At the r²SCAN on HSE06 geometries level, an Y_Al-Zn_Al pair in α-Al2O3 (charge +2, spin 3/2, about C1 symmetry, nucleus: Al with 6 O at 1.83 to 2.00 Å, 1.91 Å from the atom with the most spin) (remark: the ground state is unsure; the isotropic part lacks core polarization) shows a ²⁷Al isotropic hyperfine coupling constant of -7.15 MHz and a ²⁷Al anisotropic hyperfine constant b (A∥ = a + 2b) of 0.29 MHz. According to HSE06, an Os_Al center in wurtzite AlN (space group P63mc, no. 186) (charge 0, spin 1/2, about Cs symmetry, nucleus: Al with 4 N at 1.88 to 1.90 Å, 3.15 Å from the atom with the most spin, mean of 2 alike) (remark: the isotropic part lacks core polarization) has a ²⁷Al isotropic hyperfine coupling constant of 18.4 MHz and a ²⁷Al anisotropic hyperfine constant b (A∥ = a + 2b) of 1.07 MHz.